Calculated properties

According to HSE06 hybrid DFT, Mg2Zn3STe4 in R3m (+1.5% biaxial strain in the (11-20) plane, other dimensions held) has a computed energy band gap of 1.97 eV.
At the r2SCAN meta-GGA level, monoclinic AlGaSb2O8 in P2, no. 3 (under biaxial strain of +1% in the (001) plane) shows a cell volume per atom of 10.4 A^3/atom.
At the r2SCAN meta-GGA level, NaScBi2O6 in R3 (-3% biaxial strain in the (0001) plane) shows a static k value of 20.4.
According to DFT (PBEsol), HP-Bi2O3 (under biaxial strain of +1.6% in the (10-10) plane) has a static k value of 43.6. As measured, unstrained Bi2O3 (P21/c) has a static permittivity of 18.2 (298 K, at 2 MHz).
According to r²SCAN+D3(BJ)-ATM, rhombohedral Cs2Rb2BeAsP in R3m, no. 160 (remark: without LO-TO splitting) has a top zone-centre optical mode of 838 cm^-1.
According to BEEF-vdW, tetragonal Hf2Si3C5 in I-4m2, no. 119 has an E_f of -0.14 eV per atom.
According to r²SCAN+SOC, orthorhombic intermetallic MoW3 in Immm, no. 71 has an electronic DOS in a window of about ±0.2 eV centered on the Fermi energy of 0.422 states/eV per atom and a mean carrier speed at the Fermi energy of 7.242 10⁵ m/s.
At the TASK level, orthorhombic radium strontium oxide (Ra3SrO4) in Cmmm, no. 65 shows an electron effective mass of 0.51 m0.